DFT results

(101) monoclinic Nb₂O₅ surface in C2/c by r2SCAN meta-GGA → molecular adsorption energy of H₂O with the functional used -1.02 eV
rhombohedral Tl₃Mo₄O₁₂ in R3̄ by r2SCAN+U → net magnetic moment μ 0.0 μ_B/atom
tetragonal ZrSiBi in P4/nmm by r2SCAN+rVV10 → atomic volume 21 Å3/atom
CsTa16C8P4O2Se6 in P-6m2 by r2SCAN meta-GGA → theoretical energy gap 0.0 eV
rhombohedral NaSnP in R3m by r2SCAN+rVV10 → atomic volume 25 Å3/atom
cubic Co₂AlSi₃ in Pn3̄m by r2SCAN meta-GGA → ρ 4.88 g/cc, energy relative to competing phases 40 meV atom⁻¹, cohesive energy 4.87 eV per atom, N(E_F) 0.37 per eV per atom
tetragonal ordered Ga₀.₅Al₀.₅N in I4̄2d by HSE06 with spin-orbit coupling where it matters, at 300 K → electron density-of-states effective mass (HSE06) 0.26 m₀
Cs2CuSbSe4 in Fddd by r2SCAN+rVV10 → modulus of rigidity 6 GPa, modulus of elasticity 17 GPa
cubic Ta₃Al in Pm3̄n by a learned potential, on slabs that it relaxed and DFT didn't → weighted surface energy ⟨γ⟩ from the Wulff construction (slabs optimised with an ML potential, not with DFT) 2.52 J m⁻², fractional contribution of the dominant facet family to the Wulff surface area, using MLFF-relaxed rather than DFT-relaxed slabs 63 %, Wulff shape flatness (MLIP-relaxed slabs, no DFT relaxation) 1, elongation of the equilibrium crystal shape from slabs relaxed with a machine-learned potential rather than DFT 1, equilibrium morphology sphericity (slabs optimised by ML potential, not by DFT) 0.98
orthorhombic TiAgAu in Pnma by r2SCAN meta-GGA → ρ 11.58 g/cc, energy relative to competing phases 62 meV atom⁻¹, cohesive energy 3.92 eV per atom, N(E_F) 0.35 per eV per atom
orthorhombic TlCd₂O₂(BO₃) in Pbam, (201) surface plane by r2SCAN meta-GGA → ionization potential 5.8 eV
trigonal RbNa₂Al₄Hf₆N₁₃ in P3̄m1 by HSE06 hybrid DFT → theoretical min. direct gap 2.34 eV